Calculated properties

1. MAX-phase Cr2GaN: r²SCAN magnetic moment 0.00 μB per atom
2. Mo3O8 in Cmmm, orthorhombic: r2SCAN+U (remark: the magnetic order is undecided) magnetic moment 0.07 μB per atom
3. BiCdF6 in P4_2/m, tetragonal: r²SCAN magnetic moment 0.00 μB per atom
4. NiMn2(BO3)2 in P21212: r²SCAN magnetic moment 0.00 μB per atom
5. EuTl3 in P63/mmc: r²SCAN magnetic moment 0.00 μB per atom
6. KLi2As in Pmmn, orthorhombic: PBE magnetic moment 0.00 μB per atom
7. Pa3P4 in I-43d: r²SCAN magnetic moment 0.00 μB per atom
8. Ba3GaSn5H in P3m1, trigonal: r²SCAN magnetic moment 0.00 μB per atom
9. Fe4Co4Rh in P4/mbm, tetragonal: r²SCAN magnetic moment 2.29 μB per atom
10. AgAuS in Pbcm, orthorhombic: PBEsol magnetic moment 0.00 μB per atom
11. HgH2 in Cmc2_1, orthorhombic: r2SCAN+D4 magnetic moment 0.00 μB per atom
12. HeCoF3 in P4/mbm, tetragonal: r2SCAN+U magnetic moment 0.00 μB per atom
13. Cu2GeSe3 in Pm, monoclinic: PBE magnetic moment 0.00 μB per atom
14. ReTcBr8 in P2: r2SCAN+rVV10 magnetic moment 0.00 μB per atom
15. Th2AgAl3 in P6/mmm, hexagonal: r²SCAN magnetic moment 0.00 μB per atom
16. cubic perovskite AgMgF3 in Pm-3m: HSE06 magnetic moment 0.00 μB per atom